First-principles data

Calculations on an O vacancy near the interface of orthorhombic Hf0.5Zr0.5O2(100) on amorphous SiO2 (5.9 Å into the orthorhombic Hf0.5Zr0.5O2 from interface 1) with HISS (remark: one site in one model; shallow levels aren't counted) yield a stable charge q for E_F at the VBM of orthorhombic Hf₀.₅Zr₀.₅O₂ of 2 e and a most stable charge state for E_F at the conduction band minimum of orthorhombic Hf₀.₅Zr₀.₅O₂ of -2 e.